Calculated properties

orthorhombic HfPSe (Immm); WC; calculated Eg: 0.0 eV
monoclinic WTeSe₄ (P2/m); sX-LDA; calculated Eg: 0.0 eV
tetragonal NbNi₂Si₂ (I4/mmm), cell parameters taken from ZrNi₂Si₂; HSE06; calculated Eg: 0.0 eV
CrB-type vanadium monoboride (Cmcm); HSEsol; calculated Eg: 0.0 eV; vs experiment: band gap 0 eV (metallic, no gap)